Calculations on a single cobalt adatom at a close-packed step of Ir(100) with r2SCAN+rVV10 yield a shortest distance to an Ir atom at the bottom of the step of 2.47 Å, a Bader charge at the foot of the step of 0.54 e and an absolute Hirshfeld spin moment at the foot of the step of 2.25 μB.